r2SCAN meta-GGA predicts that Be13C5N2 [I-4m2] has a total magnetic moment per atom of 0.00 Bohr magnetons per atom.
r2SCAN meta-GGA gives HfN (hafnium mononitride) [R-3m] a ρ of 13.76 g/cm3, an energy relative to the most stable decomposition products of 39 meV/atom, a cohesive energy (E_coh) of 7.45 eV per atom and a DOS at the Fermi level of 0.28 per eV per atom. When HfN (NaCl type, Fm-3m) is measured, the density is 13.8 g/cm³ (X-ray density). When HfN (cubic, Fm-3m) is measured, the cohesive energy is 7.57 eV per atom (atomization energy from thermochemical data at 298 K).
r2SCAN meta-GGA gives AlVO4 (aluminum orthovanadate) [P-1] a ρ of 4.25 g/cm3 and a cohesive energy (E_coh) of 6.07 eV per atom.
r2SCAN meta-GGA predicts that SrHfSnS5 [C2/m] has a volume per atom of 23.3 Å³/atom.
r2SCAN+U gives La2CuTcO6 [P21/c] a calculated bandgap energy of 0.67 eV.
r2SCAN+rVV10 gives Ag2MnSe3S [Pmn21] a volume per atom of 22.7 Å³/atom.
r2SCAN+rVV10 gives In3SbS4 [P4/mmm] a total magnetic moment per atom of 0.00 Bohr magnetons per atom.
r2SCAN+rVV10 predicts that Sc6Zr2S9 [P-31m] has an E_f of -2.10 eV per atom.
r2SCAN meta-GGA predicts that the (1 0 1) facet of SrTh2H6 [Immm] has a vacuum work function of 2.40 eV.
r2SCAN meta-GGA gives Nb3N [Cmcm] a volume per atom of 15.2 Å³/atom.
r2SCAN+rVV10 gives AuRhGe2S6 [Pc] an E_f of -0.41 eV per atom.
r2SCAN+rVV10 gives Rb2PdCr2Te4 [Fddd] a bulk modulus of 19 GPa.
r2SCAN meta-GGA predicts that YThFe2Rh2GeSi3 [P4mm] has an E_f of -0.83 eV per atom.
r2SCAN+rVV10 gives Pt3P4 [P21/c] a ρ of 10.04 g/cm3, an energy relative to the most stable decomposition products of 322 meV/atom, a cohesive energy (E_coh) of 5.03 eV per atom and a DOS at the Fermi level of 0.31 per eV per atom.
r2SCAN meta-GGA predicts that the (103) surface of Hf2Si [I4/mcm] has a surface energy σ of 2.50 J m⁻².
HSE06 hybrid DFT gives NaRuO2F2 [P-421m] a calculated bandgap energy of 1.58 eV.